Computed values

compound  case  functional  result
gaseous ZrF4(NCMe)  name: (acetonitrile)tetrafluorozirconium  ωB97X-D3(BJ)  distance between the central Zr atom and a coordinating F atom 1.919 Å; R_Zr–N 2.442 Å; smallest F–Zr–F valence angle 100 degrees; largest F–Zr–F bond angle 117 degrees; smallest F–Zr–N bond angle 80 degrees; largest fluorine–zirconium–nitrogen bond angle 180 degrees
gaseous ZrF2Cl2⁺  doublet, cation of: dichlorodifluorozirconium  ωB97X-D3(BJ)  distance between the central Zr atom and a coordinating F atom 1.849 Å; distance between the central Zr atom and a coordinating Cl atom 2.407 Å; angle between two Zr–Cl bonds 67 degrees; smallest Cl–Zr–F bond angle 116 degrees; largest chlorine–zirconium–fluorine bond angle 117 degrees; angle between two Zr–F bonds 115 degrees
gaseous ZrF3Cl  -  PBE0-D3(BJ)  central-atom-to-ligand Zr-F distance 1.884 Å; central-atom-to-ligand Zr-Cl distance 2.342 Å; q$_{IAO}$ of the central Zr 1.82 e; Bader charge of the central Zr atom 2.69 e
ZrF$_4$ + Si$_2$H$_6$ → Zr(SiH$_3$)F$_3$ + SiH$_3$F silylation transition state in the gas phase  singlet reaction channel  ωB97X-D3(BJ)  breaking Zr–F bond length 2.25 Å; order of the breaking zirconium-fluorine bond from Mayer analysis 0.27; breaking Si–Si bond length 2.68 Å; Si-Si Mayer bond order (breaking bond) 0.52; r_Zr–Si (forming bond) 2.77 Å; Mayer bond index for the forming Zr-Si bond 0.53
the gas-phase ligand exchange ZrF4 + AlCl3 → ZrClF3 + AlCl2F  -  ωB97X-D3(BJ)  R_Zr–F (reacting bond in reactant 1) 1.90 Å; Zr–F Mayer bond order in the first reactant (reacting bond) 0.92; Hirshfeld charge q_Zr in reactant 1 1.06 e; r(Al-Cl) for the reacting bond of reactant 2 2.07 Å; Al-Cl Mayer BO (reacting bond, reactant 2) 1.27; q$_{Hirshfeld}$(Al) in reactant 2 0.54 e